With optB86b-vdW, we obtain for monolayer BN supported by a polar CuBiP₂Se₆ monolayer (√7×√7 on 1×1 cells, rotated by 19°, the polar layer strained to fit, as the polar layer's dipole switches from away from BN to toward it) (remark: not checked against measurements) a (E_final − E_initial)/A of -0.74 meV/Å^2, a change in the electrostatic potential jump across the slab (upper minus lower vacuum) of 0.605 V, a change in the valence band discontinuity ΔE_v (BN minus polar layer) of -0.273 eV, a change in conduction band offset (BN CBM minus polar-layer CBM) of -0.354 eV and a change in the interlayer electrostatic potential offset (mean over BN atoms minus mean over polar-layer atoms) of 0.310 V.